Compound, Case, Method, Remark, Energy of the crystal that it was cut from relative to the bulk monoclinic (P21/c) phase [meV per cation]
a free-standing (011) film of 12 cation layers cut from polar orthorhombic (Pca21) Hf0.5Zr0.5O2, "polar axis c, Hf and Zr in alternate planes, bare", r2SCAN+rVV10, not checked against measurements, 38.7